| compound | case | functional | remark | result |
|---|---|---|---|---|
| β-Ga2O3 (C2/m) with Ta on 1.67% of the Ga sites (6.3×10²⁰ cm⁻³) | periodic array of neutral dopants, site beside 6 O, at the undoped r2SCAN lattice, no spin-orbit coupling | DFT (r2SCAN) | not checked against measurements | magnetic moment per dopant 0.98 μB; magnetic moment on Ta 0.71 μB; magnetic moment on Ta's neighbors 0.00 μB |
| cubic SiC (3C, F-43m) with 3.12% of the silicon atoms replaced by indium (1.5×10²¹ cm⁻³) | periodically repeated neutral dopants, lattice constants fixed at the undoped r2SCAN values, no SOC | HSE06 on r2SCAN geometries | not checked against measurements; its carriers are neither clearly free nor bound | magnetic moment per dopant 1 μB; magnetic moment on In 0.07 μB; magnetic moment on In's neighbors 0.28 μB |
| β-Ga2O3 (C2/m) with Ti on 2.5% of the Ga sites (9.5×10²⁰ cm⁻³) | periodic array of neutral dopants, site beside 6 O, at the undoped r2SCAN lattice, no spin-orbit coupling | DFT (r2SCAN) | not checked against measurements; dopant states pin the Fermi level, so the carrier count is an estimate | magnetic moment per dopant 0.93 μB; magnetic moment on Ti 0.81 μB; magnetic moment on Ti's neighbors -0.03 μB |
| In2O3 (Ia-3) doped on In sites at an atomic ratio Nb/(Nb + In) = 6.25% (1.9×10²¹ cm⁻³) | dopants: neutral and periodic, site neighbors: 6 O, lattice: undoped r2SCAN, site symmetry: 2, SOC: off | DFT (r2SCAN) | not checked against measurements; another form is close in energy, and other methods may prefer it | magnetic moment per dopant 0.82 μB; magnetic moment on Nb 0.61 μB; magnetic moment on Nb's neighbors -0.02 μB |
| cubic SiC (3C, F-43m) with 6.25% of the silicon atoms replaced by nitrogen (3.0×10²¹ cm⁻³) | periodically repeated neutral impurity with 3m point symmetry, at the pure host's r2SCAN lattice constants, SOC not included | TASK on r2SCAN geometries | not checked against measurements | magnetic moment per dopant 1 μB; magnetic moment on N 0.24 μB; magnetic moment on N's neighbors 0.29 μB |
| bulk SnO2 (P42/mnm) in which Bi substitutes for 4.17 mol% of the Sn (dopant density 1.1×10²¹ cm⁻³) | periodically repeated neutral dopants, lattice constants fixed at the undoped r2SCAN values, no SOC | TASK on r2SCAN geometries | not checked against measurements; its carriers are neither clearly free nor bound | magnetic moment per dopant 0.99 μB; magnetic moment on Bi 0.30 μB; magnetic moment on Bi's neighbors 0.62 μB |
| crystalline InGaZnO4 (R3m) containing 7.7×10²⁰ cm⁻³ of substitutional Nb on 6.25% of the Ga positions | crystal with separate Ga and Zn layers, neutral dopants in a periodic supercell, undoped r2SCAN lattice parameters, C_s site symmetry, without SOC | LAK on r2SCAN geometries | not checked against measurements; another form is close in energy, and other methods may prefer it | magnetic moment per dopant 0.98 μB; magnetic moment on Nb 0.75 μB; magnetic moment on Nb's neighbors 0.05 μB |
| InGaZnO4 (R3m) containing 3.1×10²¹ cm⁻³ of Ti_Zn defects (25% of Zn sites) | crystal with separate Ga and Zn layers, neutral dopants in a periodic supercell, undoped r2SCAN lattice parameters, without SOC | LAK on r2SCAN geometries | not checked against measurements; dopant states pin the Fermi level, so the carrier count is an estimate | magnetic moment per dopant 1.11 μB; magnetic moment on Ti 0.95 μB; magnetic moment on Ti's neighbors -0.03 μB |
| Nb-doped β-Ga2O3 (C2/m, 8.33% of Ga sites substituted, 3.2×10²¹ cm⁻³) | periodic supercell, dopant charge state q = 0, site next to 6 O, undoped r2SCAN cell parameters, site point group m, SOC not included | LAK on r2SCAN geometries | not checked against measurements; dopant states pin the Fermi level, so the carrier count is an estimate | magnetic moment per dopant 1.9 μB; magnetic moment on Nb 1.46 μB; magnetic moment on Nb's neighbors 0.05 μB |
| cubic SiC (3C, F-43m) with 3.12% of the carbon atoms replaced by boron (1.5×10²¹ cm⁻³) | periodically repeated neutral dopants, lattice constants fixed at the undoped r2SCAN values, no SOC | TASK on r2SCAN geometries | not checked against measurements; its carriers are neither clearly free nor bound | magnetic moment per dopant 0.73 μB; magnetic moment on B 0.11 μB; magnetic moment on B's neighbors 0.06 μB |
| InGaZnO4 (R3m) containing 1.4×10²¹ cm⁻³ of Nb_Ga defects (11.1% of Ga sites) | crystal with separate Ga and Zn layers, neutral dopants in a periodic supercell, undoped r2SCAN lattice parameters, C_s site symmetry, without SOC | LAK on r2SCAN geometries | not checked against measurements; another form is close in energy, and other methods may prefer it | magnetic moment per dopant 1.01 μB; magnetic moment on Nb 0.78 μB; magnetic moment on Nb's neighbors 0.05 μB |
| P42/mnm SnO2 containing 8.6×10²⁰ Mo atoms/cm³ in place of 3.12% of the Sn atoms | periodically repeated neutral dopants, lattice constants fixed at the undoped r2SCAN values, no SOC | LAK on r2SCAN geometries | not checked against measurements | magnetic moment per dopant 1.98 μB; magnetic moment on Mo 1.69 μB; magnetic moment on Mo's neighbors 0.02 μB |
| Ge-substituted InP (F-43m, In-site dopant fraction 6.25%, dopant concentration 1.2×10²¹ cm⁻³) | periodic impurity array (q = 0), undoped r2SCAN+rVV10 latt. params., w/o SOC | LAK on r2SCAN geometries | not checked against measurements; its carriers are neither clearly free nor bound | magnetic moment per dopant 0.79 μB; magnetic moment on Ge 0.15 μB; magnetic moment on Ge's neighbors 0.24 μB |
| W-doped β-Ga2O3 (C2/m, 8.33% of Ga sites substituted, 3.2×10²¹ cm⁻³) | periodic supercell, dopant charge state q = 0, site next to 6 O, undoped r2SCAN cell parameters, site point group m, SOC not included | DFT (r2SCAN) | not checked against measurements; dopant states pin the Fermi level, so the carrier count is an estimate | magnetic moment per dopant 2.93 μB; magnetic moment on W 2.24 μB; magnetic moment on W's neighbors 0.12 μB |
| 3C-SiC (F-43m) with N on 1.56% of the Si sites (7.6×10²⁰ cm⁻³) | periodic array of neutral dopants, at the undoped r2SCAN lattice, site symmetry 3m, no spin-orbit coupling | DFT (r2SCAN) | not checked against measurements | magnetic moment per dopant 1 μB; magnetic moment on N 0.20 μB; magnetic moment on N's neighbors 0.29 μB |
| InP (F-43m) with O on 1.56% of the P sites (3.1×10²⁰ cm⁻³) | periodic array of neutral dopants, at the undoped r2SCAN+rVV10 lattice, no spin-orbit coupling | TASK on r2SCAN geometries | not checked against measurements; its carriers are neither clearly free nor bound | magnetic moment per dopant 0.93 μB; magnetic moment on O -0.04 μB; magnetic moment on O's neighbors 0.12 μB |
| 4H-SiC (P63mc) with B on 1.56% of the C sites (7.6×10²⁰ cm⁻³) | periodic array of neutral dopants, site beside 4 Si (quasi-cubic), at the undoped r2SCAN lattice, site symmetry 3m | DFT (r2SCAN) | not checked against measurements; another form is close in energy, and other methods may prefer it; the moment in the relaxation may come from a coarse k-mesh | magnetic moment per dopant 0.44 μB |
| SnO2 (P42/mnm) with Mo on 4.17% of the Sn sites (1.1×10²¹ cm⁻³) | periodic array of neutral dopants, at the undoped r2SCAN lattice, no spin-orbit coupling | TASK on r2SCAN geometries | not checked against measurements | magnetic moment per dopant 2 μB; magnetic moment on Mo 1.80 μB; magnetic moment on Mo's neighbors -0.11 μB |
| N-doped SiGe (F-43m, 3.7×10²⁰ cm⁻³, 1.56% of Ge sites substituted) | ordered alloy phase, neutral dopant superlattice, r2SCAN cell parameters of the undoped host, 3m symmetry at the dopant, SOC excluded | DFT (r2SCAN) | not checked against measurements | magnetic moment per dopant 1 μB; magnetic moment on N 0.06 μB; magnetic moment on N's neighbors 0.24 μB |
| 4H-SiC:Bi (P63mc, [Bi] = 3.0×10²¹ cm⁻³, 6.25% of C sites) | r2SCAN cell dimensions of the dopant-free crystal, periodic neutral dopants, h site 4-fold coordinated by Si, local point group 3m, spin-orbit effects excluded | LAK on r2SCAN geometries | not checked against measurements; another form is close in energy, and other methods may prefer it | magnetic moment per dopant 0.54 μB; magnetic moment on Bi 0.13 μB; magnetic moment on Bi's neighbors 0.06 μB |
| 4H-SiC (P63mc) with Al on 1.56% of the C sites (7.6×10²⁰ cm⁻³) | periodic array of neutral dopants, site beside 4 Si (hexagonal), at the undoped r2SCAN lattice, site symmetry 3m, no spin-orbit coupling | DFT (r2SCAN) | not checked against measurements; another form is close in energy, and other methods may prefer it | magnetic moment per dopant 1 μB; magnetic moment on Al 0.14 μB; magnetic moment on Al's neighbors 0.19 μB |
| InGaZnO4 (R3m) containing 3.1×10²¹ cm⁻³ of W_Zn defects (25% of Zn sites) | crystal with separate Ga and Zn layers, neutral dopants in a periodic supercell, undoped r2SCAN lattice parameters, C_s site symmetry, without SOC | LAK on r2SCAN geometries | not checked against measurements; another form is close in energy, and other methods may prefer it; its carriers are neither clearly free nor bound | magnetic moment per dopant 2.93 μB; magnetic moment on W 2.05 μB; magnetic moment on W's neighbors 0.19 μB |
| 2H-phase MoSe2 (P63/mmc) with 6.25% substitution of Cl for Se (dopant density 2.0×10²¹ cm⁻³) | neutral dopants periodically arranged in the layered bulk, cell fixed to the undoped r2SCAN+rVV10 one, spin-orbit interaction omitted | r2SCAN on r2SCAN+rVV10 geometries | not checked against measurements | magnetic moment per dopant 0.90 μB; magnetic moment on Cl 0.04 μB; magnetic moment on Cl's neighbors 0.97 μB |
| hexagonal 2H-MoSe2 (P63/mmc) with Se sites 1.56% occupied by N (5.0×10²⁰ dopants/cm³) | neutral dopants periodically arranged in the layered bulk, cell fixed to the undoped r2SCAN+rVV10 one, spin-orbit interaction omitted | r2SCAN on r2SCAN+rVV10 geometries | not checked against measurements; its carriers are neither clearly free nor bound | magnetic moment per dopant 0.82 μB; magnetic moment on N 0.14 μB; magnetic moment on N's neighbors 0.04 μB |
| Si (Fd-3m) doped with 1.85 at.% substitutional N (9.2×10²⁰ cm⁻³) | periodically repeated neutral impurity with 3m point symmetry, at the pure host's r2SCAN lattice constants, SOC not included | DFT (r2SCAN) | not checked against measurements; another form is close in energy, and other methods may prefer it | magnetic moment per dopant 0.97 μB; magnetic moment on N 0.07 μB; magnetic moment on N's neighbors 0.23 μB |
| bulk SnO2 (P42/mnm) in which Mo substitutes for 6.25 mol% of the Sn (dopant density 1.7×10²¹ cm⁻³) | periodically repeated neutral dopants, lattice constants fixed at the undoped r2SCAN values, no SOC | HSE06 on r2SCAN geometries | not checked against measurements | magnetic moment per dopant 2 μB; magnetic moment on Mo 1.71 μB; magnetic moment on Mo's neighbors 0.01 μB |